Calculated properties

gallium(III) antimonide, (110)-oriented slab, approximately 11 Å thick, with Bi on the outermost Sb sites; HSE06@PBE; theoretical electronic band gap 0.80 eV
InAlPSb (Pmm2), neutral In-on-Sb antisite, 32-atom cell, from the pure elements; revTPSS (remark: doubtful: it includes the strain energy of another functional's geometry); E_form 1.58 eV